DFT results

compound; case; theory; remark; result
S on O's site near the interface of amorphous Al2O3 on monolayer MoS2; 1.0 Å into the amorphous Al2O3 from interface 1, at a site bonded to 3 Al; TASK; "one site in one model; a metastable level in HSE06; includes a wider rearrangement of the stack; not converged with the cell's size; the same calculation in HSE06 missed its lab check"; "+2/+1 transition energy above the valence-band top of single-layer MoS2 0.42 eV; +1/0 transition energy above the valence-band top of single-layer MoS2 0.07 eV"
Cl on S's site with added H near the interface of amorphous HfO2 on monolayer MoS2; 1.3 Å from interface 1, on the MoS2 monolayer side; HISS; "one site in one model; the same calculation in HSE06 missed its lab check"; "+2/+1 transition energy above the valence-band top of single-layer MoS2 1.41 eV; +1/0 transition energy above the valence-band top of single-layer MoS2 1.79 eV"
V_O near the a-SiO2/1L-MoS2 interface; 2.7 Å deep in the a-SiO2 layer measured from interface 1, bonded to 2 Si; HISS; "one site in one model; a metastable level in HSE06; not converged with the cell's size; the same calculation in HSE06 missed its lab check"; +2/+1 transition energy above the valence-band top of single-layer MoS2 0.37 eV